MACE-MPA-0 (machine-learned potential) gives Ho2SbO2 [I4/mmm] (remark: without LO-TO splitting) a top optical phonon of 531 cm-1.

HISS predicts that the (110) surface of ordered Mg0.2Cd0.8O [I4/mmm] (4.6 Å thick film) (remark: doubtful: this k-mesh is coarse for a metal) has an ionization energy of 5.63 eV.

r2SCAN gives neutral Se_Cl in EuSeO3Cl [Pnma] (supercell of 24 atoms) a density of states within about 0.4 eV of the Fermi level of 0.366 states/eV per atom, a spin polarisation near the Fermi level of 97.10 %, a net spin moment of the cell of 23 μB and a largest spin moment on one atom of 6.111 μB.

PBEsol predicts that a (001) film of Ni2PtF8 (about 8 Å thick (on the ordered crystal's own axes), with Br for the outermost F) has a mean distance to the nearest neighbour of 2.090 Å, a height between the outermost atoms of 10.03 Å and a distance from a replaced site to the nearest atom of the rest of the film of 2.358 Å.

WC predicts that the (110) surface of Ag4Au [I4/m] (9.1 Å thick film) (remark: doubtful: it includes the strain energy of another functional's geometry) has a surface energy of 1.26 J/m2.

PBEsol gives the (100) surface of ScIn3GaN5 [Imm2] (6.9 Å film) (remark: doubtful: the cells may differ in a second way, such as a distortion that only some of them made, so their differences needn't come from the stated change) an ionization energy of 5.04 eV.

r2SCAN+D3(BJ) predicts that the (11-20) surface of AuBa2P [R-3m] (4.6 Å thick film) (remark: doubtful: it includes the strain energy of another functional's geometry) has a surface energy of 0.59 J/m2.

LDA gives a (111) film of Nb (about 11 Å thick, with W for the outermost Nb) a density of states within about 0.2 eV of the Fermi level of 1.258 states/eV per atom.

r2SCAN gives the (110) surface of IrNi4Zn5 [P4/mmm] (6.2 Å film) a work function of 4.88 eV.

rev-vdW-DF2 predicts that Sn_Te in beta-tellurium(VI) oxide (1 out of 8) (remark: doubtful: it includes the strain energy of another functional's geometry) has a substitution energy of 1.15 eV.

HSE06 predicts that neutral Sn_Pt (site 1 of 2) in a sheet of Pt3SnS8 (supercell of 36 atoms) has an electron affinity of 4.41 eV.

r2SCAN predicts that Se_Bi in BiZnSrF [P4/nmm] (1 out of 8) has a computed gap between filled and empty levels of 0.000 eV.